Relaxed structures from a DFT study of interstitial H near the interface of Al2O3 on In0.5Ga0.5As(110)

They can include metastable forms and reference structures, such as a clean host or a free molecule. Learned potentials proposed many of the starting structures, and made any amorphous part.

A periodic cell (Al120As108Ga60H9In48O180, charge +1), relaxed in HSE06:
525
Lattice="11.849 12.4576 0 -11.849 12.4576 0 0.4713 -0.3127 30.4117" pbc="T T T"
As 1.644 4.07 0.169
As -4.484 8.255 0.179
As 7.37 8.255 0.173
As 1.658 16.605 0.15
As 1.636 20.684 0.192
As -10.217 12.413 0.317
As 1.629 12.491 0.318
As -4.02 16.588 0.43
As 7.814 16.588 0.428
Ga 3.231 5.942 0.512
Ga 3.114 18.658 0.49
As 1.919 8.216 0.609
Ga -2.756 14.355 0.64
Ga 9.085 14.358 0.639
Ga -2.957 6.441 0.655
Ga -2.905 10.022 0.713
Ga 8.958 10.02 0.72
Ga -2.934 18.906 0.656
Ga -9.104 10.283 0.833
As -4.084 12.275 0.835
As 7.763 12.275 0.834
Ga 2.839 10.488 0.904
Ga -9.072 14.498 0.893
Ga 2.796 14.601 0.879
H -3.263 12.293 2.111
H 8.597 12.286 2.102
In 0.244 4.113 2.399
In 0.247 16.597 2.366
In 0.292 20.675 2.445
In -5.774 8.21 2.476
In 6.106 8.206 2.466
In -11.668 12.351 2.507
In 0.193 12.377 2.529
In -5.682 16.593 2.518
In 6.135 16.632 2.508
As -1.346 2.025 2.625
As 4.491 6.148 2.615
As -1.42 6.163 2.562
In 0.186 8.215 2.629
As -7.423 10.254 2.615
As -1.401 10.274 2.636
As -1.34 14.497 2.626
As -7.364 14.566 2.635
As 4.485 14.58 2.638
As 4.455 18.626 2.585
As -1.395 18.658 2.557
As -1.385 22.694 2.639
As 4.469 10.273 2.675
In -5.984 12.386 2.707
In 5.895 12.424 2.726
As 1.709 4.106 4.601
As -4.204 8.241 4.592
As 7.647 8.239 4.597
As -10.111 12.392 4.629
As 1.743 12.405 4.647
As -4.159 16.557 4.637
As 1.706 16.58 4.585
As 7.67 16.558 4.629
Ga -2.79 18.641 4.639
As 1.75 20.675 4.625
Ga 3.14 6.131 4.686
Ga -2.813 6.178 4.654
As 1.77 8.216 4.689
Ga -8.763 10.3 4.701
Ga -2.848 10.315 4.673
Ga 3.083 10.32 4.74
Ga 9.017 10.31 4.661
As -4.233 12.402 4.678
As 7.634 12.406 4.691
Ga -8.764 14.495 4.708
Ga -2.821 14.468 4.656
Ga 3.083 14.521 4.709
Ga 9.028 14.481 4.657
Ga 3.143 18.613 4.666
As -1.461 2.016 6.723
In 0.126 4.096 6.696
As -1.465 6.171 6.727
As 4.483 6.159 6.741
In -5.779 8.237 6.7
In 0.121 8.246 6.729
In 6.074 8.235 6.703
As -7.367 10.321 6.728
As -1.462 10.334 6.715
As 4.491 10.323 6.749
In -11.71 12.405 6.705
In 0.135 12.409 6.719
As -1.462 14.476 6.724
In -5.767 16.547 6.724
In 0.129 16.556 6.681
In 6.074 16.555 6.723
As -1.462 18.631 6.723
As 4.476 18.622 6.734
In 0.129 20.704 6.681
As -1.46 22.789 6.711
In -5.79 12.41 6.788
In 6.064 12.419 6.791
As -7.387 14.486 6.764
As 4.461 14.49 6.764
As 1.703 4.1 8.789
Ga -2.827 6.17 8.813
Ga 3.077 6.17 8.785
As -4.187 8.248 8.78
As 7.665 8.248 8.781
As 1.716 8.252 8.792
Ga -8.761 10.321 8.773
Ga -2.83 10.332 8.786
Ga 3.088 10.325 8.789
Ga 9.023 10.332 8.782
As -10.129 12.402 8.789
As -4.193 12.411 8.847
As 1.721 12.404 8.796
As 7.658 12.412 8.85
Ga -8.774 14.487 8.833
Ga -2.821 14.479 8.812
Ga 3.074 14.491 8.833
Ga 9.028 14.481 8.81
As -4.19 16.55 8.81
As 7.657 16.55 8.807
As 1.7 16.559 8.782
Ga -2.823 18.628 8.809
Ga 3.075 18.631 8.776
As 1.71 20.71 8.764
As 4.468 6.17 10.819
As -7.363 10.328 10.799
As -1.48 10.336 10.847
As 4.489 10.329 10.808
As 4.464 18.628 10.813
As -1.48 22.793 10.844
In 0.131 -0.049 10.877
As -1.469 2.028 10.887
In 0.133 4.092 10.897
As -1.46 6.173 10.889
In -5.793 8.239 10.853
In 6.059 8.239 10.855
In 0.126 8.262 10.879
In -5.81 12.427 10.918
In 0.13 12.409 10.882
In 6.04 12.43 10.92
As -7.409 14.487 10.909
As -1.47 14.486 10.889
As 4.44 14.488 10.908
In -5.797 16.549 10.886
In 0.134 16.55 10.893
In 6.05 16.551 10.883
As -1.46 18.631 10.887
In 0.129 20.719 10.859
Ga 3.112 6.178 12.873
As 1.759 8.264 12.917
Ga -8.688 10.327 12.868
Ga 3.162 10.328 12.876
Ga -2.937 10.355 12.853
Ga 8.914 10.355 12.852
As -10.098 12.374 12.939
As 1.751 12.374 12.942
Ga 3.11 18.636 12.868
As 1.756 20.722 12.903
As 1.765 4.097 12.953
Ga -2.855 6.173 12.953
As -4.24 8.232 12.955
As 7.611 8.232 12.957
As -4.265 12.448 13.019
As 7.586 12.448 13.019
Ga -8.739 14.461 13.02
Ga -2.869 14.489 12.955
Ga 3.109 14.462 13.019
Ga 8.98 14.49 12.95
As -4.244 16.57 12.995
As 1.763 16.555 12.951
As 7.604 16.57 12.991
Ga -2.852 18.63 12.953
As -1.39 2.059 14.942
In 0.094 8.329 14.942
As -1.581 10.296 14.861
As -7.268 10.399 14.881
As 4.583 10.398 14.885
In -0.003 12.35 14.883
In 11.848 12.349 14.882
As -1.391 14.516 14.949
In 0.095 20.785 14.932
As -1.58 22.752 14.86
In 0.19 4.111 15.033
As -1.417 6.179 14.988
As 4.376 6.171 14.984
In -5.849 8.221 15.043
In 6.001 8.22 15.044
In 0.191 16.568 15.033
As -1.417 18.636 14.989
As 4.375 18.63 14.979
In -5.858 16.551 15.091
In 5.987 16.552 15.085
As -7.396 14.462 15.154
As 4.453 14.462 15.152
In -5.617 12.459 15.315
In 6.234 12.46 15.316
Ga 2.603 6.455 16.699
Ga -8.833 10.299 16.737
Ga 3.017 10.302 16.741
Ga 2.604 18.912 16.695
Ga -2.92 10.281 16.933
Ga 8.931 10.279 16.933
As -10.23 12.366 16.919
As 1.621 12.368 16.917
As -3.959 16.334 16.949
As 7.885 16.337 16.943
Ga -2.842 6.055 16.995
Ga -9.049 14.488 17.023
Ga 2.8 14.492 17.02
Ga -2.839 18.512 17
As 1.368 8.486 17.148
As 1.367 20.941 17.141
As -4.281 8.092 17.169
As 7.57 8.091 17.169
Ga -2.323 14.292 17.235
Ga 9.517 14.297 17.221
As 1.478 4.252 17.325
As 1.48 16.711 17.324
As -4.034 12.462 17.442
As 7.818 12.462 17.442
H -7.884 10.401 18.007
H 3.965 10.407 18.011
H -4.731 16.447 18.245
H 7.115 16.444 18.24
O 3.578 6.634 18.334
O -1.523 9.974 18.298
O 3.578 19.092 18.332
O -1.522 22.427 18.298
O -1.101 2.776 18.426
O -1.094 15.245 18.433
O -1.899 5.527 18.836
O -1.897 17.99 18.842
O -8.458 13.905 18.899
O 3.39 13.908 18.896
Al -0.563 4.383 19.036
O -1.395 12.907 19.067
O 10.454 12.899 19.076
O -6.874 16.515 19.141
O 4.975 16.516 19.139
Al -0.556 16.852 19.051
Al -0.869 11.324 19.217
Al 10.984 11.318 19.218
Al -9.755 12.589 19.286
Al 2.092 12.594 19.283
Al 3.787 5.279 19.407
Al 3.787 17.737 19.404
Al 3.857 7.845 19.577
Al -4.816 8.437 19.618
Al 7.033 8.438 19.617
O -6.689 9.019 19.585
O 5.159 9.022 19.586
Al 3.857 20.301 19.577
Al -2.118 9.093 19.733
O -3.807 9.864 19.695
O 8.042 9.864 19.694
O 0.792 11.168 19.73
Al -2.118 21.549 19.734
O 0.795 23.62 19.73
Al -0.703 1.791 19.944
O -3.094 7.649 19.867
Al -0.705 14.255 19.946
O -3.097 20.107 19.872
Al -7.834 15.133 19.993
Al 4.014 15.135 19.99
O -5.588 11.559 20.073
O 6.263 11.561 20.07
O 2.776 4.075 20.234
Al -2.857 6.016 20.242
O 2.775 16.536 20.234
Al -2.857 18.475 20.248
O 1.094 1.35 20.265
Al -6.998 10.606 20.334
Al 4.85 10.611 20.332
O -8.652 11.274 20.256
O 3.196 11.279 20.255
O 1.092 13.814 20.261
O 0.735 5.719 20.435
O 2.297 8.37 20.351
O -5.922 14.749 20.418
O 5.929 14.751 20.416
Al -5.618 16.466 20.399
Al 6.229 16.468 20.398
O 0.724 18.169 20.429
O 2.295 20.821 20.351
O -4.509 5.375 20.534
O 4.517 6.496 20.522
Al 1.886 10.107 20.538
O -4.509 17.832 20.536
O 4.519 18.952 20.519
Al 1.887 22.559 20.541
O -0.915 3.594 20.702
O -0.577 8.524 20.684
O -0.923 16.054 20.712
O -0.575 20.98 20.683
O -1.786 10.72 20.774
O 10.064 10.716 20.775
Al -3.758 11.19 20.77
Al 8.096 11.192 20.767
Al -5.541 13.125 20.763
Al 6.313 13.128 20.759
Al 0.793 7.398 20.908
Al 0.789 19.851 20.908
O -3.814 12.972 21.12
O 8.04 12.973 21.117
O -5.156 7.939 21.393
O 6.69 7.939 21.391
Al 1.659 4.617 21.489
Al 1.656 17.074 21.49
Al 5.931 6.313 21.602
Al 5.93 18.773 21.604
O -1.19 13.656 21.694
O 10.665 13.658 21.697
O -8.311 14.592 21.676
O 3.537 14.591 21.671
Al 1.845 1.783 21.786
Al 1.843 14.243 21.783
O -2.02 5.92 21.856
O -6.412 16.952 21.918
O 5.438 16.954 21.918
O -2.025 18.379 21.865
Al -0.676 9.937 21.979
Al -0.674 22.392 21.981
O -6.878 10.179 22.108
O 4.973 10.187 22.108
O -6.614 12.864 22.083
O 5.245 12.87 22.082
Al -1.629 4.187 22.217
O 1.18 9.955 22.152
Al -2.846 13.861 22.233
Al 9.008 13.859 22.233
Al -1.637 16.646 22.228
O 1.183 22.411 22.155
O -4.102 10.477 22.402
O 7.748 10.48 22.4
O 1.132 3.199 22.514
Al -5.403 9.247 22.547
Al 6.448 9.251 22.54
O 1.13 15.657 22.514
O -3.11 15.594 22.609
O 8.746 15.594 22.602
O 2.617 5.431 22.726
O 0.569 7.088 22.722
O 2.614 17.89 22.723
O 0.567 19.539 22.721
Al -1.223 7.147 22.986
O -10.441 12.962 22.963
O 1.404 12.96 22.953
Al -7.037 14.422 22.994
Al 4.812 14.428 22.986
Al -1.222 19.602 22.995
Al -0.391 12.875 23.054
Al 11.462 12.873 23.058
O 5.189 6.58 23.172
O -1.432 8.873 23.194
Al -7.097 11.599 23.239
Al 4.757 11.607 23.24
O 5.185 19.043 23.171
O -1.43 21.33 23.195
Al 4.314 5.02 23.332
O -0.812 11.236 23.3
O 11.033 11.236 23.298
Al 4.31 17.481 23.332
O -0.72 4.377 23.705
Al 1.953 9.66 23.713
O -2.917 12.891 23.714
O 8.933 12.89 23.715
O -0.722 16.833 23.712
Al 1.955 22.117 23.718
O 2.886 8.182 23.829
O 2.881 20.635 23.834
Al 1.959 6.619 23.91
Al 7.949 11.381 23.95
O -5.409 14.419 23.891
O 6.446 14.43 23.885
Al 1.956 19.073 23.915
Al -3.904 11.385 23.95
O -7.582 15.868 24.044
O 4.269 15.868 24.041
O -8.653 10.893 24.132
O 3.188 10.901 24.125
Al -4.26 15.75 24.111
Al 7.602 15.759 24.102
O -5.722 8.723 24.18
O 6.13 8.725 24.171
O -5.603 11.681 24.196
O 6.251 11.692 24.2
O -7.766 13.189 24.163
O 4.084 13.191 24.154
Al 0.461 2.989 24.285
Al 0.461 15.445 24.288
O -0.671 1.553 24.369
Al 4.521 7.644 24.389
O -0.674 14.01 24.367
Al 4.517 20.099 24.399
Al -9.509 13.024 24.485
Al 2.341 13.016 24.47
O -1.739 6.693 24.602
Al -1.136 10.037 24.6
O -1.731 19.154 24.614
Al -1.136 22.495 24.602
O -4.935 17.194 24.667
O 6.932 17.205 24.656
O 3.585 6.031 24.914
O 0.69 9.678 24.917
O 3.589 18.479 24.908
O 0.691 22.146 24.917
O 2.054 2.238 24.966
O -2.982 10.285 24.956
O 8.861 10.277 24.96
O 2.054 14.686 24.956
Al -0.626 5.33 25.242
Al 6.019 13.153 25.25
Al -2.345 13.736 25.221
Al 9.506 13.737 25.222
Al -5.855 13.127 25.267
O -3.035 15.369 25.35
O 8.819 15.372 25.346
Al -0.62 17.786 25.251
O 0.894 6.397 25.383
O 0.899 18.847 25.389
Al -8.16 15.243 25.575
Al 3.686 15.237 25.568
O 0.233 3.842 25.842
O 0.235 16.292 25.847
Al -5.308 8.496 25.896
Al 6.556 8.496 25.883
Al -8.534 11.024 25.967
Al 3.306 11.023 25.96
O -9.796 12.261 26.04
O 2.038 12.253 26.024
O -4.143 12.923 25.957
O 7.713 12.935 25.958
O -4.338 6.998 26.069
Al -2.591 7.016 26.128
O -7.038 8.165 26.12
O 4.823 8.158 26.108
O -4.328 19.457 26.064
Al -2.579 19.476 26.144
O 4.909 11.425 26.311
O -6.932 11.463 26.312
O 5.006 14.246 26.332
O -6.843 14.257 26.34
Al -5.009 17.759 26.293
Al 6.839 17.753 26.286
O -1.079 10.302 26.382
O -1.082 22.767 26.379
Al 3.775 5.617 26.64
Al 3.774 18.064 26.636
O 2.99 3.991 26.734
O -1.651 5.65 26.747
O 2.988 16.437 26.729
O 2.514 9.701 26.817
Al 0.651 9.941 26.767
Al -2.879 10.095 26.772
Al 8.976 10.088 26.782
O -1.657 18.094 26.75
O 2.516 22.167 26.822
Al 0.651 22.4 26.768
O -4.721 9.809 26.912
O 7.13 9.799 26.919
O -1.769 13.86 26.872
O 10.082 13.869 26.872
O 5.364 5.451 27.085
Al 1.172 6.806 27.117
Al -2.876 15.496 27.15
O 5.362 17.88 27.074
Al 1.177 19.267 27.133
Al 1.316 3.662 27.225
Al 8.971 15.49 27.151
Al 1.316 16.121 27.235
O -2.411 8.358 27.252
O -2.403 20.815 27.272
O 2.893 19.415 27.429
O 2.886 6.97 27.452
Al 3.748 8.563 27.474
O -4.132 16.749 27.486
O 7.717 16.744 27.482
Al 3.731 21.018 27.508
O 0.313 8.266 27.615
O 0.3 20.726 27.578
Al -6.101 10.725 27.683
Al 5.745 10.709 27.683
Al -3.939 12.788 27.716
Al 7.905 12.784 27.719
O 0.939 1.98 27.815
Al -10.092 12.78 27.81
Al 1.751 12.78 27.785
O 0.937 14.43 27.809
O 0.744 5.262 27.942
O 0.739 17.718 27.94
O -2.784 11.457 27.97
O 0.505 11.451 27.957
O 9.064 11.459 27.97
O 0.497 23.919 27.953
Al 4.949 13.643 28.072
Al -6.894 13.659 28.081
Al -0.769 1.852 28.23
O 3.378 12.992 28.24
Al -0.77 14.306 28.229
O -1.453 3.502 28.303
Al -0.996 5.202 28.329
O -5.572 12.324 28.295
O 6.271 12.311 28.289
O -8.467 13.02 28.26
O -3.806 14.432 28.274
O 8.037 14.429 28.275
O -1.453 15.954 28.304
Al -0.996 17.656 28.333
O -7.111 9.568 28.473
O 4.728 9.552 28.48
Al -1.222 8.242 28.589
Al -1.188 20.701 28.605
Al -1.131 11.47 28.76
Al 10.717 11.475 28.764
Al -4.894 15.756 28.857
Al 6.941 15.754 28.851
O -6.417 15.014 29.028
O 5.425 14.995 29.023
O -1.326 6.6 29.336
O -1.34 19.051 29.337
O -1.265 9.797 29.469
O -1.146 13.153 29.487
O 10.695 13.161 29.489
O -1.272 22.263 29.472
H 4.685 5.833 29.724
H 1.468 8.066 29.833
H 4.661 18.346 29.754
